First-principles data

Calculations on CrAsS4 (C2/m) (initial symmetry C2/m, configuration 1) with rVV10 yield a volume of 21 Å³/atom.